- rhombohedral La2ZnCrO6 (R-3): CHGNet 0.3.0 (machine-learned potential) average volume per atom 12 Å³ per atom
- orthorhombic TiSiC2 (Pmc2_1): hybrid DFT (HSE06) average volume per atom 11 Å³ per atom
- tetragonal Nb2MnRu3 (P4/mmm): MACE-MPA-0 (machine-learned potential) average volume per atom 15 Å³ per atom
- RbHS (Cmcm): DFT (PBEsol) average volume per atom 25 Å³ per atom